Crystal & Space group & Method & Remark & Formation energy per atom [eV per atom] \\
\hline
Zr2Ti3Ir & R-3m & revTPSS & doubtful: it includes the strain energy of another functional's geometry & -0.44 \\
OSe$_3$Sr$_4$ & R-3m & r2SCAN+D3(BJ) & - & -2.45 \\